Computed values

hydrogenated amorphous silicon carbide (SiC:H) with 42% H (modelled as Si40C44H60), reaction Si-H + HCl → Si-Cl + H2 of one molecule with one Si-H bond, at one 1.48 Å bond picked as typical, with the attacked Si bonded to H at 1.48, C at 1.92, C at 1.93 and C at 2.03 Å, and the leaving H to 1 Si / PBE0-D3(BJ) on r2SCAN+rVV10 geometries (remark: not checked against measurements; the glass is a bond-switching model) / encounter complex energy relative to the infinitely separated molecule and glass 0.17 eV
non-crystalline SiCN hydrogenated to 39 at.% H (cell formula Si36N22C28H54), reaction Si-N + HF → Si-F + H-N of one molecule with one Si-N bond, attack at Si bearing 1 N and 3 C, one 1.77 Å bond chosen as representative, leaving N attached to 3 Si with its other bonds 113° and 119° from it / PBE0-D3(BJ) on r2SCAN+rVV10 geometries (remark: not checked against measurements; the glass is a bond-switching model) / encounter complex energy relative to the infinitely separated molecule and glass -0.52 eV